GdTi0.875Al0.125O3 in Pnma, statistically disordered mixed crystal by r2SCAN+U → mixing energy 7.2 meV per atom, mixing enthalpy interaction parameter 0.330 eV per shared site, net spin magnetic moment per atom 1.22 Bohr magnetons per atom, mass per unit volume 7.11 g/cc, volume in excess of the Vegard's law prediction 0.3 %
LaTi0.5Cr1.5Al20 in Fd-3m, statistically disordered mixed crystal by r²SCAN → mixing energy 3.4 meV per atom, mixing enthalpy interaction parameter 0.211 eV per shared site, net spin magnetic moment per atom 0.10 Bohr magnetons per atom, mass per unit volume 3.40 g/cc, volume in excess of the Vegard's law prediction 0.0 %
Ta0.5V0.5Si2 in P6222, statistically disordered mixed crystal by r²SCAN → mixing energy 22.0 meV per atom, mixing enthalpy interaction parameter 0.265 eV per shared site, net spin magnetic moment per atom 0.00 Bohr magnetons per atom, mass per unit volume 7.05 g/cc, volume in excess of the Vegard's law prediction 0.7 %
Zn0.75Ni0.25Cr2O4 in Fd-3m, random alloy by r2SCAN+U → mixing energy 0.9 meV per atom, mixing enthalpy interaction parameter 0.033 eV per shared site, net spin magnetic moment per atom 0.00 Bohr magnetons per atom, mass per unit volume 5.32 g/cc, volume in excess of the Vegard's law prediction 0.1 %
Fe0.5Zn0.5Ta2O6 in P42/mnm, statistically disordered mixed crystal by r2SCAN+U → mixing energy 0.0 meV per atom, mixing enthalpy interaction parameter 0.001 eV per shared site, net spin magnetic moment per atom 0.00 Bohr magnetons per atom, mass per unit volume 8.28 g/cc, volume in excess of the Vegard's law prediction 0.0 %
AgAl(S0.896Se0.104)2 in I-42d, statistically disordered mixed crystal by r²SCAN → mixing energy 2.1 meV per atom, mixing enthalpy interaction parameter 0.045 eV per shared site, mass per unit volume 4.02 g/cc, volume in excess of the Vegard's law prediction -0.1 %
Pt2Al0.75In2.25 in P-3m1, statistically disordered mixed crystal by r²SCAN → mixing energy 34.1 meV per atom, mixing enthalpy interaction parameter 0.303 eV per shared site, mass per unit volume 11.59 g/cc, volume in excess of the Vegard's law prediction 0.8 %
(Ga0.75Rh0.25)2Se3 in Cc, statistically disordered mixed crystal by r²SCAN (remark: The cell didn't keep the structure that is given, since its atoms moved up to 1.0 Å from their sites, so its values are those of a distorted form) → mixing energy 82.0 meV per atom, mixing enthalpy interaction parameter 1.094 eV per shared site, mass per unit volume 5.32 g/cc, volume in excess of the Vegard's law prediction 2.2 %
PdSiSn (50% Sn) in Pnma, statistically disordered mixed crystal by r²SCAN → mixing energy 49.4 meV per atom, mixing enthalpy interaction parameter 0.395 eV per shared site, mass per unit volume 8.67 g/cc, volume in excess of the Vegard's law prediction 1.2 %
Zr(Zn0.25V0.75)2 in Fd-3m, statistically disordered mixed crystal by r²SCAN → mixing energy -4.2 meV per atom, mixing enthalpy interaction parameter -0.033 eV per shared site, net spin magnetic moment per atom 0.06 Bohr magnetons per atom, mass per unit volume 6.52 g/cc, volume in excess of the Vegard's law prediction -0.7 %
Y0.5Mg0.5B2 in P6/mmm, random alloy by r²SCAN → mixing energy 27.8 meV per atom, mixing enthalpy interaction parameter 0.334 eV per shared site, mass per unit volume 3.94 g/cc, volume in excess of the Vegard's law prediction 1.7 %
W0.381Mo0.619S2 in P63/mmc, statistically disordered mixed crystal by r2SCAN+rVV10 → mixing energy -1.6 meV per atom, mixing enthalpy interaction parameter -0.020 eV per shared site, mass per unit volume 5.92 g/cc, volume in excess of the Vegard's law prediction 0.0 %
Ti0.975Ce0.025O2 in Pbca, random alloy by r²SCAN → mixing energy 12.8 meV per atom, mixing enthalpy interaction parameter 1.571 eV per shared site, mass per unit volume 4.19 g/cc, volume in excess of the Vegard's law prediction 0.5 %
SrHf0.25Ru0.75O3 in I4/mcm, random alloy by r²SCAN (remark: The cell didn't keep the structure that is given, since the atoms of one kind of site moved 0.23 Å together, so its values are those of a distorted form) → mixing energy -4.9 meV per atom, mixing enthalpy interaction parameter -0.130 eV per shared site, net spin magnetic moment per atom 0.30 Bohr magnetons per atom, mass per unit volume 6.80 g/cc, volume in excess of the Vegard's law prediction 0.0 %
Cd0.75Ge0.25Se in P63mc, statistically disordered mixed crystal by r2SCAN+rVV10 (remark: The cell didn't keep the structure that is given, since its atoms moved up to 1.9 Å from their sites and it was strained by 5%, so its values are those of a distorted form) → mixing energy 20.9 meV per atom, mixing enthalpy interaction parameter 0.223 eV per shared site, mass per unit volume 5.49 g/cc, volume in excess of the Vegard's law prediction -3.2 %
Sc0.35In0.65NbO4 in P2/c, random alloy by r²SCAN → mixing energy 2.3 meV per atom, mixing enthalpy interaction parameter 0.060 eV per shared site, mass per unit volume 5.73 g/cc, volume in excess of the Vegard's law prediction 0.0 %
Cu0.5Ag0.5GaSe2 in I-42d, statistically disordered mixed crystal by r²SCAN → mixing energy 9.0 meV per atom, mixing enthalpy interaction parameter 0.143 eV per shared site, mass per unit volume 5.58 g/cc, volume in excess of the Vegard's law prediction -0.1 %
Ga0.35Sc0.65TaO4 in P2/c, statistically disordered mixed crystal by r²SCAN → mixing energy 7.9 meV per atom, mixing enthalpy interaction parameter 0.209 eV per shared site, mass per unit volume 7.33 g/cc, volume in excess of the Vegard's law prediction 0.0 %
Sr4Hf0.286Ti2.714O10 in I4/mmm, random alloy by r²SCAN → mixing energy 2.9 meV per atom, mixing enthalpy interaction parameter 0.189 eV per shared site, mass per unit volume 5.28 g/cc, volume in excess of the Vegard's law prediction 0.1 %
(V0.375Ga0.625)2O3 in C2/c, statistically disordered mixed crystal by r2SCAN+U → mixing energy 17.2 meV per atom, mixing enthalpy interaction parameter 0.184 eV per shared site, mass per unit volume 5.83 g/cc, volume in excess of the Vegard's law prediction 0.4 %
Ir0.254Al0.746 in Fm-3m, random alloy by r²SCAN → mixing energy -466.1 meV per atom, mixing enthalpy interaction parameter -2.460 eV per shared site, mass per unit volume 7.76 g/cc, volume in excess of the Vegard's law prediction -4.6 %
Ni0.5Co0.5Al in Pm-3m, random alloy by r²SCAN → mixing energy 12.4 meV per atom, mixing enthalpy interaction parameter 0.099 eV per shared site, mass per unit volume 6.12 g/cc, volume in excess of the Vegard's law prediction 0.8 %
ZnSi(As0.625P0.375)2 in I-42d, statistically disordered mixed crystal by r²SCAN → mixing energy 6.9 meV per atom, mixing enthalpy interaction parameter 0.059 eV per shared site, mass per unit volume 4.27 g/cc, volume in excess of the Vegard's law prediction -0.1 %
InV0.25P0.75O4 in Cmcm, statistically disordered mixed crystal by r²SCAN → mixing energy 5.5 meV per atom, mixing enthalpy interaction parameter 0.177 eV per shared site, mass per unit volume 4.76 g/cc, volume in excess of the Vegard's law prediction -0.1 %